First-principles data

polar orthorhombic (Pca21) Hf0.5Zr0.5O2 with Ba on 3.12% of the cation sites and compensating vacancies on 1.56% of the O sites, (111) film at +2% biaxial strain, one quasi-random Zr16Hf15BaO63 cell, uniform polarization reversal through the tetragonal structure by HSE06 on r2SCAN+rVV10 geometries (remark: not checked against measurements; the tetragonal structure is distorted; the reversed state isn't stable) → E_b to reach the tetragonal phase 36.2 meV per formula unit